Computed values

- rhombohedral La2SnI2 in R-3m, point defect Y_La, 1/14 substitution: vdW-DF-cx (remark: doubtful: it includes the strain energy of another functional's geometry) substitution energy 0.1 eV
- tetragonal MgAu5Bi in P4/mmm, point defect Li_Au (12-fold site), 1/20 substitution: vdW-DF-cx (remark: doubtful: it includes the strain energy of another functional's geometry) substitution energy -0.5 eV